- non-crystalline SiO2 with 4.1 surface OH groups per square nanometer, reaction Mo(cht)(CO)3 → Mo(cht)(CO)2* + CO (Mo(cht)(CO)3 = tricarbonyl(cycloheptatriene)molybdenum) at a full inhibitor layer of acetic acid (bound by AcOH + OH* → C2H3O2* + H2O; 3.4 per nm²), less one molecule per cell,, 1.45 nm² cell, gas at 10 Pa: transition-state theory on rev-vdW-DF2//r2SCAN+rVV10 (remark: not checked against measurements; from a constrained structure, not a true saddle; one patch of a glass that a learned potential made; the slab has a lower form; with estimated vibrations) log₁₀ of the net reaction rate per surface site (s⁻¹) at 150 °C, side reactions ignored -20.9, log₁₀ of the net reaction rate per surface site (s⁻¹) at 250 °C, side reactions ignored -17.1, log₁₀ of the net reaction rate per surface site (s⁻¹) at 350 °C, side reactions ignored -14.6